{"formula": "coloradoite (HgTe)", "case": "+1.6% strain applied along the [001] axis", "xc": "MACE-MPA-0+D3(BJ) (machine-learned potential)", "lowest optical-branch frequency at the BZ center (negative for an imaginary mode) [cm^-1]": 104.4}
{"formula": "YKF4", "sg": "R-3m", "xc": "PET-MAD-S 1.6 (machine-learned potential)", "compression modulus [GPa]": 57}
{"formula": "ReMoW2S8", "sg": "Pmm2", "xc": "rev-vdW-DF2", "formation energy from the elements [eV atom⁻¹]": -0.8}
{"formula": "MnBiTe3", "sg": "C2/m", "xc": "rev-vdW-DF2", "shortest Bi–X distance (X in the first shell) [Å]": 3.072, "longest center-to-vertex distance in the Bi coordination polyhedron [Å]": 3.106}
{"formula": "FeSr3N3", "sg": "P6_3/m", "case": "at the lattice parameters of Ba3FeN3", "xc": "SCAN", "magnetization M [Bohr magnetons per atom]": 0.0}
{"formula": "Al3TeSeS", "case": "sheet", "xc": "HSE06@PBE", "theoretical minimum direct energy gap [eV]": 2.552}
{"formula": "AlNb4C3 MAX phase", "case": "biaxial ε∥ = -0.75%, (11-20) plane", "xc": "PET-OMAD-S (machine-learned potential)", "volume [A^3/atom]": 13}
{"formula": "Ge2BiSbTe5", "sg": "R3m", "case": "at 6 GPa", "xc": "optB88-vdW", "remark": "doubtful: so small a gap may close between the k-points", "theoretical energy band gap [eV]": 0.1}